Computed values

r²SCAN+SOC gives a neutral Al vacancy in NbRh2Al [P4/mmm] (32-atom cell) a density of states within about 0.4 eV of the Fermi energy of 0.620 states/eV per atom.

GGA-PBEsol gives Mo substituting for Nb in Ta2NbCN2 [P3m1] (1 in 4) a density of states within about 0.4 eV of the Fermi energy of 0.370 states/eV per atom.

HSE predicts that orthorhombic Fe5Sb3As [Imm2] has a density of states within about 0.4 eV of the Fermi energy of 0.303 states/eV per atom, a spin polarization near the Fermi level of -7.33 % and a largest atomic spin magnetic moment of 3.083 μ_B.

HSE predicts that tetragonal Cu3CoTi4 [P4mm] has a density of states within about 0.4 eV of the Fermi energy of 0.525 states/eV per atom.

GGA-PBEsol predicts that a neutral Co monovacancy (V(Co)) (next to 8 Co and 4 Ni) in tetragonal Ni2Co5Mn [P4/mmm] (periodic cell with 32 atoms) has a density of states within about 0.4 eV of the Fermi energy of 1.368 states/eV per atom, a spin polarization near the Fermi level of -24.35 %, a net μ_spin per cell of 45.11 μ_B and a largest atomic spin magnetic moment of 2.658 μ_B.

GGA-PBEsol predicts that a neutral vanadium-on-Cr antisite defect in cubic AlCr4V [F-43m] (periodic cell with 24 atoms) has a density of states within about 0.4 eV of the Fermi energy of 0.644 states/eV per atom.

LDA (VWN) predicts that a neutral In vacancy (site 3 of 3) in In5Sn3 [P4/mmm] (32-atom cell) (remark: doubtful) has a density of states within about 0.4 eV of the Fermi energy of 0.482 states/eV per atom.

TPSS predicts that FeCo7 [P-6m2] has a density of states within about 0.4 eV of the Fermi energy of 0.992 states/eV per atom, a spin polarization near the Fermi level of -58.56 % and a largest atomic spin magnetic moment of 2.459 μ_B.